Simulation summary

Crystal & Symmetry & Case & Method & Remark & Formation energy [eV] \\
\hline
AlAg$_{5}$ & Pmmn & neutral vacant silver site (Va$_{\mathrm{Ag}}$) (site 1 of 3), 24-atom cell, Al-rich growth conditions & HSE06 & doubtful: it includes the strain energy of another functional's geometry & 0.75 \\
CuPdP$_{2}$O$_{7}$ & C2 & neutral krypton at an interstitial site (Kr$_{\mathrm{i}}$), supercell size: 33 atoms, reference: pure elements & BEEF-vdW & not the ground state; doubtful: it includes the strain energy of another functional's geometry & 2.44 \\
AgAu$_{2}$Pd$_{9}$ & P4/mmm & neutral nitrogen at an interstitial site (N$_{\mathrm{i}}$), supercell size: 24 atoms, reference: pure elements & BLYP & doubtful: it includes the strain energy of another functional's geometry & 3.64 \\
Zn$_{5}$CdS$_{4}$Te$_{2}$ & P3m1 & neutral tellurium antisite on the zinc site (Te$_{\mathrm{Zn}}$) (site 4 of 5), supercell size: 36 atoms, reference: pure elements & PBEsol & - & 2.77 \\
SnSr$_{4}$P & P4/mmm & neutral vacant phosphorus site (Va$_{\mathrm{P}}$), supercell size: 24 atoms, reference: pure elements & HSE06 & doubtful: it includes the strain energy of another functional's geometry & 3.83 \\
Pd$_{2}$SrGeP & I4mm & neutral vacant phosphorus site (Va$_{\mathrm{P}}$), supercell size: 25 atoms, reference: pure elements & PBEsol & - & 2.37 \\
InBPAs & Pmm2 & neutral phosphorus antisite on the arsenic site (P$_{\mathrm{As}}$), supercell size: 32 atoms, reference: pure elements & HSE06 & doubtful: it includes the strain energy of another functional's geometry & -0.21 \\
K$_{4}$Ag$_{2}$SbBi & Amm2 & neutral vacant potassium site (Va$_{\mathrm{K}}$) (site 2 of 2), supercell size: 32 atoms, reference: pure elements & PBEsol & - & 1.66 \\